First-principles data

Task: estimate the r2SCAN result for a disordered solid solution of (AgxCu1−x)2ZnSnS4 (x = 0.9) in I-42m, #121.
Answer: enthalpy of formation -0.48 eV atom⁻¹

Q: What does r2SCAN give for the (101) surface of orthorhombic Sr2Si in Pnma (ending in SrSi over Sr, from the bulk band edges)?
A: The E_vac − E_CBM is 2.29 eV.

Q: What does PBE0 give for a pair made of an Y dopant on an Al site and a C dopant on a N site in wurtzite AlN (remark: C_N–Y_Al(+4) may not be converged)?
A: The (4+/3+) transition level above the valence band is 0.75 eV.

Task: estimate the r²SCAN with HSE06 band edges result for the O self-interstitial in cubic Y3Ga5O12 in Ia-3d, #230 (remark: further charges may be stable).
Answer: 0–0 transition energy for hole capture starting from charge state -2 3.34 eV, relaxation energy for hole capture in charge state -2 1.62 eV, mean phonon energy of the q → q + 1 hole-capture transition with q = -2 34 meV, Huang–Rhys factor (lower bound) for hole capture in the -2 charge state 47.5, classical barrier for nonradiative hole capture in charge state -2 0.46 eV and luminescence band maximum for radiative capture of a hole by the defect with charge -2 1.72 eV